Computed values

Compound	Space group	Functional	Result
TaMoN2	P-3m1, No. 164	DFT (PBEsol)	unit-cell parameter a 2.867 Å; cell length c 5.728 Å; ρ 12.42 g/cc; mean NN distance 2.184 Å; shortest interatomic distance d_min 2.179 Å
MgZn2O3	P31m	DFT (PBEsol)	unit-cell parameter a 5.633 Å; cell length c 5.178 Å; ρ 4.739 g/cc; mean NN distance 1.972 Å; average distance d_avg from Mg to the 4 nearest atoms 1.969 Å